Computed values

crystal & symmetry & system & functional & remark & result \\
\hline
Ni7CuN2 & P4/mmm & - & GGA-PBEsol & - & density of states within about 0.2 eV of the Fermi energy 1.422 states/eV per atom; spin polarization near E$_{F}$ -39.42 %; largest on-site spin moment 0.635 μ_B \\
Hf$_{3}$Zr$_{3}$FeBi$_{2}$ & P$\bar{6}$2m & - & GGA-PBEsol & - & density of states within about 0.2 eV of the Fermi energy 0.964 states/eV per atom \\
BaLaTi$_{2}$O$_{6}$ & P4/mmm & at 5 GPa & r²SCAN & - & density of states within about 0.2 eV of the Fermi energy 0.263 states/eV per atom \\
CaGa$_{2}$GeO$_{6}$ & R$\bar{3}$ & - & r²SCAN & - & atomic volume 12.1 Å3/atom \\
Nb$_{6}$WSi & Pm$\bar{3}$ & - & GGA-PBEsol & - & atomic volume 16.8 Å3/atom \\
FeCl2F6 & R-3 & at 4.5 GPa & SCAN+rVV10 & - & magnetization M 0.22 μB per atom \\
La$_{3}$Y$_{2}$LuO$_{9}$ & P3m1 & - & GGA-PBEsol & - & atomic volume 14.5 Å3/atom \\
CaRhN & P4$_{2}$/mmc & - & r²SCAN & - & refractive index n (λ = 193 nm) 1.606; 193 nm extinction coefficient 1.254 \\
H$_{4}$FeO$_{2}$Br$_{2}$ & C2/m & spins parallel & HSE06 & - & magnetization M 0.44 μB per atom \\
BaTiSn$_{2}$O$_{6}$ & P4mm & - & r²SCAN & doubtful: it relaxed to a cell whose proportions differ from the given one's by over 8% & computed E$_{gap}$ 1.31 eV \\
RuCo$_{2}$NiAl$_{2}$ & P3m1 & - & r²SCAN & - & computed E$_{gap}$ 0.00 eV \\
Cr6GaP & Pm-3 & - & HSE06 & - & E$_{f}$ 0.59 eV/atom \\
C$_{14}$H$_{14}$F$_{2}$N$_{2}$OZn & P$\bar{1}$ & - & rVV10 & doubtful & hole conductivity effective mass (directional harmonic mean) 1.857 m_e \\
RuAgCu2 & P2/m & on the lattice of NiAgCu2 & optB86b-vdW & - & density of states within about 0.2 eV of the Fermi energy 0.687 states/eV per atom; avg. Fermi velocity v$_{F}$ 3.755 10⁵ m/s \\
ordered SrMgSi$_{0.5}$Ge$_{0.5}$ & Pmma & - & PET-OMAD-S (machine-learned potential) & - & atomic volume 25.3 Å3/atom \\
MnCo2In & Fm-3m & - & MACE-MPA-0 (machine-learned potential) & - & isotropic aggregate V$_{P}$ 5.134 km/s; transverse elastic wave velocity in the polycrystal 2.740 km/s; Debye characteristic temperature from elastic data 381.3 K \\